Simulation summary

r²SCAN predicts that a Zn atom (with a share of the trapped electrons; neighbours O at 1.96, 2.06 and 2.12 Å; nearest metal Ga at 2.55 Å; 1.65 Å from the defect) at an O vacancy (charge 0; the missing O was bonded to 2 In, 1 Ga and 1 Zn; nearest metals Ga at 1.4 Å, Zn at 1.6 Å, In at 2.5 Å, In at 2.9 Å and Ga at 3.1 Å) in InGaZnO4 (amorphous, low density, 5.53 g/cm³) (remark: a learned potential made the glass) has a gain of s electrons in the atom's sphere (relative to the same atom without the defect) of 0.05.